{"formula": "Ag₆Ga₅Al", "sg": "C2/m, no. 12", "xc": "DFT (r2SCAN)", "unscreened plasma energy of free electrons [eV]": 8.11, "least unscreened plasma energy over polarisations [eV]": 6.99, "lowest plasmon [eV]": 10.76, "plasmonic quality −ε1/ε2 at 633 nm": 1.2, "sunlight absorbed by an opaque piece [%]": 17, "daylight through a 10 nm film [%]": 20}
{"formula": "PdCuGa₂", "sg": "P4/mmm, no. 123", "xc": "DFT (r2SCAN)", "unscreened plasma energy of free electrons [eV]": 7.18, "lowest plasmon [eV]": 14.17, "plasmonic quality −ε1/ε2 at 633 nm": 0.76, "sunlight absorbed by an opaque piece [%]": 28, "daylight through a 10 nm film [%]": 23, "width of hyperbolic range [eV]": 0.00}
{"formula": "Mg₂Ni₂Ge₃", "sg": "C2/m, no. 12", "xc": "DFT (r2SCAN)", "unscreened plasma energy of free electrons [eV]": 5.51, "least unscreened plasma energy over polarisations [eV]": 5.38, "lowest plasmon [eV]": 16.56, "plasmonic quality −ε1/ε2 at 633 nm": 0.11, "sunlight absorbed by an opaque piece [%]": 39, "daylight through a 10 nm film [%]": 24}
{"formula": "C16H8Br6IS12", "sg": "P-1", "xc": "r²SCAN+rVV10", "unscreened plasma energy of free electrons [eV]": 0.78, "least unscreened plasma energy over polarisations [eV]": 0.04, "lowest plasmon [eV]": 0.52, "interband onset [eV]": 1.16, "width of clear window above plasmon [eV]": 0.64, "sunlight absorbed by an opaque piece [%]": 84}
{"formula": "Ti₆CO₂N₃", "sg": "C2/m, no. 12", "xc": "DFT (r2SCAN)", "unscreened plasma energy of free electrons [eV]": 4.16, "least unscreened plasma energy over polarisations [eV]": 3.09, "lowest plasmon [eV]": 12.43, "plasmonic quality −ε1/ε2 at 633 nm": 1.3, "sunlight absorbed by an opaque piece [%]": 31, "daylight through a 10 nm film [%]": 46}
{"formula": "Y₄CuIn", "sg": "P2₁/m, no. 11", "xc": "DFT (r2SCAN)", "unscreened plasma energy of free electrons [eV]": 1.72, "least unscreened plasma energy over polarisations [eV]": 1.54, "lowest plasmon [eV]": 11.98, "plasmonic quality −ε1/ε2 at 633 nm": 0.11, "sunlight absorbed by an opaque piece [%]": 45, "daylight through a 10 nm film [%]": 30}
{"formula": "Y₇S₈", "sg": "Fm-3m, no. 225", "xc": "DFT (r2SCAN)", "unscreened plasma energy of free electrons [eV]": 4.48, "lowest plasmon [eV]": 2.38, "width of clear window above plasmon [eV]": 1.24, "plasmonic quality −ε1/ε2 at 633 nm": 2.2, "sunlight absorbed by an opaque piece [%]": 37, "daylight through a 10 nm film [%]": 87}
{"formula": "Y₂Pt₄Al₃Ge", "sg": "P-4m2, no. 115", "xc": "DFT (r2SCAN)", "unscreened plasma energy of free electrons [eV]": 3.86, "least unscreened plasma energy over polarisations [eV]": 2.16, "lowest plasmon [eV]": 16.35, "plasmonic quality −ε1/ε2 at 633 nm": 0.45, "sunlight absorbed by an opaque piece [%]": 39, "daylight through a 10 nm film [%]": 32}